Simulation summary

DFT-r2SCAN gives AgAuTa2S4 in P-3m1 a reflectance dip wavelength of 440 nm and a minimum reflectance of the dip of 24 %.